crystal	symmetry	system	functional	remark	result
dissociation of Si2H6* into SiH3SiH2* and H* on the Si-terminated HfSi(210) surface (lattice parameters b < c < a)	-	-	r2SCAN+rVV10//rev-vdW-DF2	not checked against measurements; an adsorbate has partly split	energy of reaction with all species adsorbed separately -0.27 eV
C	Fd-3m	B on C's site next to S on C's site, charge 0, spin 1/2, about Cs symmetry, nucleus: C with 3 C at 1.52 to 1.54 Å and 1 B at 1.55 Å, 2.53 Å from the atom with the most spin	PBEsol on HSE06 geometries	-	carbon-13 contact hyperfine coupling 18.3 MHz; ¹³C anisotropic hyperfine parameter b (A∥ = a + 2b) 1.29 MHz; atomic spin population (Voronoi partitioning) 0.023 electrons
rutile (titania)	-	Os-for-Ti substitution, charge -1, spin 1/2, about C2h symmetry, nucleus: Os with 6 O at 2.00 to 2.06 Å, part of the defect and with the most spin	PBEsol on HSE06 geometries	-	atomic spin population (Voronoi partitioning) 0.667 electrons
gas-phase formation of Rh(OOH)F5 and HF from RhF6 and H2O2 by protonolysis	-	-	ωB97M-V//ωB97X-D3(BJ)	this method missed its lab check on activation energies; part of the path wasn't followed, so the barrier may be higher	enthalpy change from separated reactants to the quartet-path TS at 298 K -126.9 kJ mol⁻¹
Al2O3(1-102) (α phase, clean surface)	-	Cl atom (bonded to Si, and to Al of the surface) of intact adsorbed SiMe3Cl, coverage 0.82 per nm²	HSE06 ΔSCF on r2SCAN+rVV10 geometries	not checked against measurements; at best metastable, as a reacted form is lower	core-level shift (CLS) of Cl 2p3/2 with respect to Cl bound to Si in the free chlorotrimethylsilane molecule 0.21 eV
ZnEt2 adsorbed on Ge(100)-(2×1), with one SH and one H on each dimer, and every SH on the same side of the row	-	coverage 0.78 per nm², reacted: split into ZnC2H6S (with SH from the surface, unbound) and C2H5 (on Ge), 1 Zn-C bond opened	RPBE-D3//r2SCAN+rVV10	not checked against measurements; other products may be lower	ΔE_ads, reactive, from the gas phase (exothermic < 0) -0.89 eV
amorphous form of Ga2O3	-	Ga atom (bonded to 4 O; 3.89 Å from the defect) at interstitial H (charge -1; as a hydroxyl; nearest metals Ga at 2.4 Å, Ga at 2.6 Å, Ga at 2.8 Å, Ga at 2.8 Å and Ga at 2.9 Å)	r2SCAN	such values missed their lab check; a learned potential made the glass; metals trap two of the electrons	⁷¹Ga QCC (C_Q) -20.6 MHz; electric-field-gradient (EFG) asymmetry η 0.41
Co_Si substitutional defect at the (011) twin boundary of MnP-type NiSi	-	1.51 solute atoms per nm²	RPBE	not checked against measurements; the solute's site lies off the boundary plane	most-stable-site segregation energy, bulk NiSi same-site reference, negative when bound 0.12 eV
zinc-blende InSb	F-43m	Be on In's site, in the growth that favours it most, with chemical potentials relative to the elements of 0 eV for Be and -0.41 eV for In	r2SCAN+rVV10 with HSE06 band edges	an unsure finite-size correction; not checked against measurements	charge-state -1 formation energy (EF at the VB maximum) 0.72 eV; E_form (EF at midgap) 0.54 eV
amorphous InZnO_x (In/Zn = 5/1)	-	O atom (bonded to 4 In; 3.55 Å from the defect) at an O vacancy (charge +2; the missing O was bonded to 3 In and 1 Zn; nearest metals In at 2.2 Å, In at 2.3 Å, Zn at 2.7 Å, In at 2.7 Å and In at 3.4 Å)	HSE06 on r2SCAN geometries	such values missed their lab check; a learned potential made the glass; the sign means little, as η is near 1	¹⁷O quadrupole coupling constant (C_Q) 0.89 MHz
N vacancy with added H and F near the interface of Si3N4 on Si(001)	-	0.1 Å into the Si from interface 1	TASK	one site in one model; the same calculation in HSE06 missed its lab check	(+1/0) charge transition level above the Si VBM 0.37 eV
cleavage of the Ta–O bond by H2O2 (O–O bond retained) in water for the TaO(OH)2-OTaO(OH)2 cluster model of Ta2O5	-	3 further explicit waters, etchant at 1 mol/L, a path on which the metal first binds the new group	ωB97M-V/C-PCM//B3LYP-D4	this method missed its lab check; includes the metal's uptake of water; the metal may hold too few waters; forms with a further bridge, which can be much lower, were left out	TS4 free energy referenced to the infinitely separated reactants (Ta–O bond rupture and H transfer, 25 °C) -89.2 kJ mol⁻¹; ΔG(separated reactants → product complex) at 25 °C -109.9 kJ mol⁻¹
the reaction Ru(dmbd)(CO)2* → Ru(dmbd)(CO)* + CO* on Ru(10-15)	-	dmbd: 2,3-dimethylbutadiene	harmonic transition-state theory on RPBE//rev-vdW-DF2	a bond is so stretched that an adsorbate may be little more than its pieces; the path may not begin at the reactant's pose; no saddle, as the path falls straight to the products	log10 kf(200 °C) in s⁻¹ 11.8; log10 kf(300 °C) in s⁻¹ 11.9; log10 kf(400 °C) in s⁻¹ 12.0
ordered Hf0.5Zr0.5O2	Pc	defect pair of a C-for-O substitution and a N-for-O substitution, polar orthorhombic phase, Hf and Zr in alternate (001) planes, charge +3, at a 4-fold site of O and a 3-fold site of O, C1 symmetry, local vibrational mode: the highest of 3, shared by the defect's C and N	r2SCAN	its lab check passed, but had no case like this; the structure may be metastable in r2SCAN	harmonic wavenumber ν̃ 1418 cm^-1; harmonic LVM frequency (defect nitrogen as ¹⁵N instead of ¹⁴N) 1397 cm^-1; ω_harm (¹²C → ¹³C at the defect's C) 1388 cm^-1
Mo (molybdenum)	Im-3m	interstitial carbon atom paired with a substitutional sulfur atom on the molybdenum site, 108-site supercell, 3.69 Å apart, sharing no host neighbours, C beside 6 Mo	r2SCAN	-	relaxation volume difference ΔΩ_rel (pair minus sum of isolated defects) 0.4 Å3; max. displacement of a matrix atom 0.39 angstrom; C Bader charge -1.49 e; shortest carbon-molybdenum distance 1.94 angstrom; S Bader charge -1.03 e; shortest sulfur-molybdenum distance 2.52 angstrom
hydroxylated wurtzite ZnO(0001), with 5.6 bridging OH per nm²	-	band of the O-H stretch of OH bonded to three Zn (3 modes per cell) at the reacting site before the step O-H* + HfCl4 → O-HfCl3* + HCl, 1.1 nm² cell	r2SCAN+rVV10	such values missed their lab check in r2SCAN+rVV10; the slab has an unscreened polarization field	harmonic freq. (intensity-weighted avg.) 3798 cm^-1; 0→1 transition wavenumber (Morse oscillator estimate) 3607 cm^-1; harmonic wavenumber after deuteration (H → D) 2765 cm^-1